| Compound | Case | Functional | Remark | C_Q(¹⁷O) [MHz] |
|---|---|---|---|---|
| a-Ga2O3 | O atom (bonded to 3 Ga; 2.75 Å from the defect) at interstitial H (charge +1; as a hydroxyl; nearest metals Ga at 2.4 Å, Ga at 2.5 Å, Ga at 3.0 Å, Ga at 3.3 Å and Ga at 3.4 Å) | HSE06 on r²SCAN geometries | such values missed their lab check; a learned potential made the glass; the sign means little, as η is near 1 | -5.06 |